Simulation summary

orthorhombic HfNiP (Pnma), r2SCAN structure, axes b < a < c | r2SCAN with spin–orbit coupling | ρλ along the a axis at constant λ 15.5 ×10⁻¹⁶ Ω m² | ρ₀λ product along b (constant mean free path approximation) 28.7 ×10⁻¹⁶ Ω m² | ρλ along the c axis at constant λ 23.0 ×10⁻¹⁶ Ω m² | product of bulk resistivity and electron mean free path ρ_0λ (constant λ, conductivity averaged over directions) 21.0 ×10⁻¹⁶ Ω m²
cubic BaRu4Sb12 (Im-3), r2SCAN structure | HSE06 | ρ₀λ product (constant mean free path approximation) 69.2 ×10⁻¹⁶ Ω m²
CInTi2 MAX phase, r2SCAN structure | r2SCAN with spin–orbit coupling | ρλ along the a axis at constant λ 14.5 ×10⁻¹⁶ Ω m² | ρλ along the c axis at constant λ 78.5 ×10⁻¹⁶ Ω m² | product of bulk resistivity and electron mean free path ρ_0λ (constant λ, conductivity averaged over directions) 19.9 ×10⁻¹⁶ Ω m²
TaNiP2 (Pnma), r2SCAN structure, axes b < a < c | PBEsol | ρλ along the a axis at constant λ 20.6 ×10⁻¹⁶ Ω m² | ρ₀λ product along b (constant mean free path approximation) 23.5 ×10⁻¹⁶ Ω m² | ρλ along the c axis at constant λ 34.0 ×10⁻¹⁶ Ω m² | product of bulk resistivity and electron mean free path ρ_0λ (constant λ, conductivity averaged over directions) 24.9 ×10⁻¹⁶ Ω m²